Simulation summary

crystal & theory & formation enthalpy [eV/atom] \\
\hline
pyrochlore thallium metaniobate & PBEsol & -2.15 \\